Simulation summary

Compound, Space group, System, Functional, Result
germanium ditelluride, -, "(001) slab, about 12 Å thick", vdW-DF2, conduction band minimum below the vacuum level 5.20 eV
Hf2RuSi2, "C2/m, monoclinic", -, hybrid DFT (HSE06), electronic density of states near the Fermi level (within about 0.2 eV) 0.262 states/eV per atom
Ti2VMoC4, R3m, "Mn substituting for V, 1 in 4", r²SCAN+rVV10, electronic density of states near the Fermi level (within about 0.4 eV) 0.326 states/eV per atom; spin polarisation in the vicinity of the Fermi level 5.66 %; maximum local spin moment 2.541 μB
AgNCO, "P2_1/m, monoclinic", "H(O), 1 in 8", optB88-vdW, M_tot per cell 1 μB; maximum local spin moment 0.404 μB